compound  symmetry  system  method  Bader charge of Bi (in the lowest state) [e]  magnetic moment of Bi (in the lowest state) [μB]  relaxation volume (in the lowest state) [Å³]  shortest Bi-Nb distance (in the lowest state) [Å]  shortest Bi-N distance (in the lowest state) [Å]
Nb4N3  I4/mmm  Bi migration by the vacancy mechanism, on Nb's site, paired with a vacancy of Nb  r²SCAN  -0.19  0  2.7  2.77  2.87